With r2SCAN on HSE06 geometries, we obtain for Sb on La's site in hexagonal La2O3 (P-3m1) (charge -1, spin 1/2, about Cs symmetry, nucleus: La with 7 O at 2.33 to 2.79 Å, 3.93 Å from the atom with the most spin) (remark: this charge is never the stable one) an atomic spin population (Voronoi partitioning) of 0.005 electrons.